First-principles data

According to DFT-r2SCAN, K₆Si₂O₇ (space group P2₁/c) has a theoretical smallest valence-to-conduction band gap at the same k-point of 4.257 eV.